First-principles data

At the LDA level, TiZrHf<sub>2</sub>O<sub>8</sub> in P-42m, #111 (remark: doubtful: it includes the strain energy of another functional's geometry) shows a formation energy of -3.75 eV per atom.
At the r²SCAN level, Ga<sub>4</sub>Ca<sub>5</sub>Ge in P4/mmm, #123 shows a formation energy of -0.49 eV per atom.
According to r²SCAN, Sn<sub>3</sub>Ag<sub>2</sub>GeTe<sub>6</sub> in C2/m, #12 has a formation energy of -0.17 eV per atom.
According to rMS-RPBEl, MnCo in P4/mmm, #123 has a formation energy of 0.02 eV per atom.
At the PET-OMat-S (machine-learned potential) level, NpSb<sub>2</sub> in P4/nmm, #129 (remark: not the ground state) shows a formation energy of -0.24 eV per atom.
At the PBEsol level, Ag<sub>2</sub>Ba<sub>2</sub>S<sub>2</sub>Se in C2/m, #12 shows a formation energy of -1.22 eV per atom.
At the LDA level, Hf2Sn3S10 in P-3m1 (remark: doubtful: it includes the strain energy of another functional's geometry) shows a formation energy of -0.99 eV per atom.
According to PET-MAD-S 1.6 (machine-learned potential), WC in P63/mmc has a formation energy of 0.01 eV per atom. When WC (α, P-6m2) is measured, the formation enthalpy is -0.207 eV/atom (single crystal).